Calculations on a single N-for-O substitution in an amorphous oxide with cation composition In:Ga:Zn = 2:3:1 (relative to half a molecule each of N2 and O2, electron chemical potential at the CBM, O site with original nearest neighbours Ga at 1.83, 1.87 Å and In at 2.16 Å) with r²SCAN (remark: a learned potential made the glass; not checked against measurements, and a related check on crystals missed; a single hole may be bound too weakly; one site in one model) yield a formation energy of the defect in the 0 charge state of 4.81 eV.

With RPBE//rev-vdW-DF2, we obtain for cyclo[C(C(C)(CH))CHCHCCHCH](ads) on Ru(10-11) (remark: the same calculation in rev-vdW-DF2 missed its lab check) a formation energy referenced to gas-phase CH4 and H2 of 11.46 eV.

Calculations on NH2N adsorbed on the Mo(110) surface with rev-vdW-DF2 (remark: this method missed its lab check) yield a formation energy referenced to gas-phase NH3 and H2 of -0.33 eV.

Calculations on Co(CH2CHCH)(CO)3 on Co/Si-terminated CoSi(100) in the presence of preadsorbed CO (3.8 × 10¹⁴ cm⁻²) (slab cell with a surface area of 1.56 nm²) with r2SCAN+rVV10//rev-vdW-DF2 (remark: the same calculation in rev-vdW-DF2 missed its lab check on clean surfaces; the slab's lower magnetic state isn't used) yield a formation energy relative to Co(s), CH4(g), H2O(g) and H2(g) of 7.98 eV and a shift in adsorption energy vs. the clean surface (positive if weaker) of -0.07 eV.